DFT results

HISS run on V_O filled by one H in amorphous InGaZnO₄ (cooling rate = 3 K/ps), n-type limit (EF at the CBM), references ½O₂ and ½H₂ (remark: a learned potential made the glass; not checked against measurements) finished: standard deviation over sites of the formation energy (charge +1) = 0.44 eV